Simulation summary

monoclinic TiGeTe6 (C2/m, No. 12) by HSE06 => computed bandgap 0.56 eV
orthorhombic Yb3Pd (Pnma, No. 62) by r2SCAN => Vzz at the Pd nucleus 5.51 ×10²¹ V/m², ηQ(Pd) 0.32, magnitude of e²qQ/h at the Pd site 88.0 MHz, highest Pd NQR frequency 25.9 MHz
tetragonal WMoNi14 (P4/mmm, No. 123) by r2SCAN => 5d-projected electron count per W site in the occupied bands 5.0, tungsten 5d band centre (filled states only, Fermi level at zero) -3.96 eV, 4d-projected electron count per Mo site in the occupied bands 5.4, molybdenum 4d band centre (filled states only, Fermi level at zero) -3.74 eV, 3d-projected electron count per Ni site in the occupied bands 8.8, nickel 3d band centre (filled states only, Fermi level at zero) -2.19 eV
hexagonal Hf3C2As (P63/mmc, No. 194) by r2SCAN => Vzz at the C nucleus 0.28 ×10²¹ V/m², ηQ(C) 0.00, Vzz at the As nucleus -2.62 ×10²¹ V/m², ηQ(As) 0.00, magnitude of e²qQ/h at the As site 19.7 MHz, highest As NQR frequency 9.85 MHz
tetragonal LaNi2P2 (I4/mmm, No. 139) by r2SCAN => absorption cross section per particle volume (C_abs/V) for a small sphere immersed in water, 400 to 700 nm 22 μm²/μm³, absorption cross section per particle volume (C_abs/V) for a small sphere immersed in water, 700 to 1350 nm 7.2 μm²/μm³
orthorhombic Zr6ON2 (Pnnm, No. 58) by r2SCAN => color coordinate L* 73, a* (CIELAB colour) 1, b* 2, metric chroma C*ab 2
monoclinic Ti2Mo6Al (C2/m, No. 12) by r2SCAN => reflectance at 450 nm 58 %, reflectance at 550 nm 60 %, reflectance at 633 nm 61 %, reflectance at 650 nm 61 %
MgNi4Ag (F-43m) by r2SCAN => absorption cross section per particle volume (C_abs/V) for a small sphere immersed in water, 400 to 700 nm 19 μm²/μm³, absorption cross section per particle volume (C_abs/V) for a small sphere immersed in water, 700 to 1350 nm 4.7 μm²/μm³